Calculations on OsCdBr6 in R-3, #148 with DFT-r2SCAN yield a D_calc of 6.000 g/cm³, a mean nearest-neighbour (NN) spacing of 2.524 Å, a lattice parameter along the a axis of 6.523 Å, a lattice parameter c of 17.62 Å and a d_avg (Br site to first-shell neighbours) of 2.484 Å.